Computed values

r2SCAN+SOC predicts that LaGa2Si2 (space group P-3m1) has a density of states within about 0.2 eV of the Fermi level of 0.359 states/eV per atom.
HSE06 predicts that a neutral tungsten vacancy (site 3 of 3) in W7Mo5 (space group Cmmm) (periodic cell with 24 atoms) has a density of states within about 0.4 eV of the Fermi level of 0.456 states/eV per atom.